Computed values

compound & system & functional & remark & adsorption energy for molecular (undissociated) adsorption, negative if favourable [eV] \\
\hline
hydroxylated monoclinic ZrO2(-111), with 4.5 bridging OH per nm², carrying the product of O-H* + MoCp2H2 → O-MoH2(C5H5)* + CpH & H2 adsorbed, A = 1.33 nm² per cell & HSE06-D3(BJ)//r2SCAN+rVV10 & not checked against measurements & -0.17 \\
amorphous Si3N4 film surface with NH2 and NH site densities of 4.3 and 4.3 nm⁻², respectively & (cyclopentadienyl)tris(dimethylamido)hafnium adsorbed on a full inhibitor layer of octylphosphonic acid (bound by OctPO3H2 + NH2* → PC8H18O3* + NH3; 4.3 per nm²), A = 1.16 nm² per cell & r2SCAN+rVV10 & not checked against measurements; one patch of a glass that a learned potential made; the slab has a lower form & -0.59 \\
θ-TaN(0001) bearing a full NH overlayer in the N sites of the following layer & MoF6 adsorbed, A = 0.89 nm² per cell & rev-vdW-DF2//r2SCAN+rVV10 & not checked against measurements; includes a rearrangement of the surface; its electronic state is in doubt & -0.98 \\
Ru(0001)-(2×2)-O (0.25 ML, hcp sites) & HfCl4 adsorbed on a full inhibitor layer of butanethiol (bound by BuSH → C4H9S* + ½ H2; 5.7 per nm²), less one molecule per cell,, A = 1.76 nm² per cell & rev-vdW-DF2//r2SCAN+rVV10 & not checked against measurements; the reference layer relaxed to a lower form & -0.34 \\
amorphous SiO2 with 4.1 OH per nm² & bis(ethylcyclopentadienyl)ruthenium adsorbed on a full inhibitor layer of phenol (bound by phenol + OH* → C6H5O* + H2O; 4.1 per nm²), less one molecule per cell,, 1.45 nm² cell & ωB97M-V//r2SCAN+rVV10 & not checked against measurements; one patch of a glass that a learned potential made; the slab has a lower form & -1.08 \\
bare (111) face of copper & tris(tert-butoxy)(hydroxy)silane adsorbed, A = 1.48 nm² per cell & RPBE//r2SCAN+rVV10 & not checked against measurements & 0.79 \\
amorphous Ta2O5 with 4.7 OH per nm², carrying the product of Ru(PhEt)(Et-chd) → RuC8H12* + C8H10* (and then C8H10 leaves to the gas) & H2 adsorbed, A = 1.27 nm² per cell & rev-vdW-DF2//r2SCAN+rVV10 & not checked against measurements; includes a rearrangement of the surface; one patch of a glass that a learned potential made; the precursor's own reaction is doubtful; the slab has a lower form & -0.20 \\
amorphous HfO2 with 6.7 OH per nm² & tetrakis(dimethylamido)hafnium adsorbed on a full inhibitor layer of benzotriazole (bound by benzotriazole + OH* → C6H4N3* + H2O; 4.2 per nm²), less one molecule per cell,, 1.19 nm² cell & HSE06-D3(BJ)//r2SCAN+rVV10 & not checked against measurements; one patch of a glass that a learned potential made & -0.86 \\
bare (110) face of tungsten & MoCl5 adsorbed on a full inhibitor layer of (dimethylamino)dimethyl(3,3,3-trifluoropropyl)silane (bound by SiMe2(C2H4CF3)(NMe2) → SiC6H13NF3* + CH3*; 1.3 per nm²), A = 1.48 nm² per cell & r2SCAN+rVV10 & not checked against measurements; the inhibitors move aside, over an unknown barrier & -5.93 \\
bare TiN(100) surface & trimethylgallium adsorbed on a full inhibitor layer of butanethiol (bound by BuSH → C4H9S* + ½ H2; 5.6 per nm²), less one molecule per cell,, A = 1.78 nm² per cell & optB88-vdW//r2SCAN+rVV10 & not checked against measurements; the reference layer relaxed to a lower form & -0.54 \\
bare C54-phase TiSi2(001) & MoCl5 adsorbed on a full inhibitor layer of 3-hexyne (bound by hexyne → C6H9* + H*; 2.6 per nm²), less one molecule per cell,, A = 1.57 nm² per cell & r2SCAN+rVV10 & not checked against measurements; the slab has a lower form & -6.09 \\
amorphous WO3 with 4.1 OH per nm² (a model of tungsten's native oxide) & tricarbonyl(trimethylenemethane)ruthenium adsorbed on a full inhibitor layer of 3-hexyne (bound by hexyne + H* → C6H11*; 2.7 per nm²), 1.46 nm² cell & r2SCAN+rVV10 & not checked against measurements; one patch of a glass that a learned potential made & -0.69 \\
amorphous Al2O3 surface with an OH density of 7.2 nm⁻² & Mo(CO)6 adsorbed on a full inhibitor layer of octylphosphonic acid (bound by OctPO3H2 → OctPO3H2*; 4.5 per nm²), less one molecule per cell,, A = 1.11 nm² per cell & rev-vdW-DF2//r2SCAN+rVV10 & not checked against measurements; one patch of a glass that a learned potential made; the reference layer relaxed to a lower form; the slab has a lower form & -0.51 \\
hydroxylated hexagonal La2O3(0001) (10.0 OH/nm²) & (cyclopentadienyl)tris(dimethylamido)hafnium adsorbed, A = 1.20 nm² per cell & HSE06-D3(BJ)//r2SCAN+rVV10 & not checked against measurements; includes a rearrangement of the surface; the slab has a lower form; the surface has many forms, and lower ones may exist & -1.61 \\
bare tetragonal W2N(001), β-Mo2N-type & HfCl4 adsorbed, A = 1.46 nm² per cell & rev-vdW-DF2//r2SCAN+rVV10 & not checked against measurements; its electronic state is in doubt; the slab has a lower form & -4.01 \\
clean (111) face of CoSi2 exposing a Si-Co-Si triple layer & tricarbonyl(trimethylenemethane)ruthenium adsorbed on a full inhibitor layer of aniline (bound by aniline → C6H6N* + H*; 3.6 per nm²), A = 1.10 nm² per cell & optB88-vdW//r2SCAN+rVV10 & not checked against measurements & -0.78 \\
wurtzite CoO(0001) with 5.7 bridging OH per nm² (a model of cobalt's native oxide) & bis(ethylcyclopentadienyl)ruthenium adsorbed on a full inhibitor layer of (dimethylamino)trimethylsilane (bound by SiMe3(NMe2) + H* → SiC3H9* + C2H7N; 2.8 per nm²), less one molecule per cell,, 1.40 nm² cell & r2SCAN+rVV10 & not checked against measurements & -1.02 \\
Cu2O(100) with 5.6 bridging OH per nm² (a model of copper's native oxide), carrying the product of O-H* + Ru(EtCp)(dmpd) → O-Ru(EtCp)* + Hdmpd & H2 adsorbed, A = 1.43 nm² per cell & optB88-vdW//r2SCAN+rVV10 & not checked against measurements; the precursor's own reaction is doubtful & -0.11 \\
silicon (100)-(2×1) surface in which every dimer carries one NH2 group and one hydrogen atom (NH2 always on the same side of the row) & tetrakis(ethylmethylamido)hafnium adsorbed, A = 1.18 nm² per cell & HSE06-D3(BJ)//r2SCAN+rVV10 & not checked against measurements; crowded by its periodic images & -1.04 \\
bare (110) face of molybdenum & MoO2Cl2 adsorbed on a full inhibitor layer of pinacolborane (bound by HBpin → BC6H12O2* + ½ H2; 2.6 per nm²), less one molecule per cell,, A = 1.54 nm² per cell & r2SCAN+rVV10 & not checked against measurements & -5.68 \\
amorphous Si2N2O (1.7 NH2/nm², 3.4 OH/nm², 3.4 NH/nm²) & (1-ethyl-1,4-cyclohexadiene)(ethylbenzene)ruthenium adsorbed, A = 1.18 nm² per cell & ωB97M-V//r2SCAN+rVV10 & not checked against measurements; one patch of a glass that a learned potential made; the slab has a lower form & -1.12 \\
hydroxylated rutile SnO2(110), with 4.7 terminal OH and 4.7 bridging OH per nm² & tricarbonyl(trimethylenemethane)ruthenium adsorbed on a full inhibitor layer of (dimethylamino)trimethylsilane (bound by SiMe3(NMe2) + H* → SiC3H9* + C2H7N; 2.3 per nm²), less one molecule per cell,, 1.29 nm² cell & HSE06-D3(BJ)//r2SCAN+rVV10 & not checked against measurements; sensitive to the slab's thickness & -0.76 \\
bare β-Mo2N(001) & (dimethylamino)trimethylsilane adsorbed, A = 1.44 nm² per cell & RPBE//r2SCAN+rVV10 & not checked against measurements; its electronic state is in doubt; r2SCAN+rVV10's magnetism here may be an artefact; the slab has a lower form & 0.52 \\
bare (111) face of rhodium & HfCl4 adsorbed on a full inhibitor layer of (dimethylamino)trimethylsilane (bound by SiMe3(NMe2) → SiC5H14N* + ½ H2; 2.0 per nm²), A = 0.99 nm² per cell & r2SCAN+rVV10 & not checked against measurements; it binds more strongly between the inhibitors; r2SCAN+rVV10's magnetism here may be an artefact & -0.72 \\